Calculated properties

compound & case & theory & remark & log10 uptake rate on W(110) minus log10 uptake rate on Si$_{3}$N$_{4}$ at 150 °C & log10 uptake rate on W(110) minus log10 uptake rate on Si$_{3}$N$_{4}$ at 250 °C & log10 uptake rate on W(110) minus log10 uptake rate on Si$_{3}$N$_{4}$ at 350 °C \\
\hline
bare W(110) versus amorphous Si$_{3}$N$_{4}$ with surface densities of 4.3 nm⁻² NH$_{2}$ and 4.3 nm⁻² NH & initial uptake of HfCl4 after the inhibitor tris(dimethylamino)(methyl)silane (100 Pa; a layer with a one-molecule gap in each cell wherever it stays), precursor at 10 Pa & transition-state theory on optB88-vdW//r²SCAN+rVV10 (no better than guessing on published processes) & r2SCAN+rVV10 missed its lab check on sticking probabilities; first steps on ideal surfaces, not a film's selectivity; one patch of a glass that a learned potential made; the slab has a lower form; this approach missed its lab check on selectivity; uptake on Si3N4 may be too high; uptake on W(110) may be too high & 0.0 & 0.0 & 0.0 \\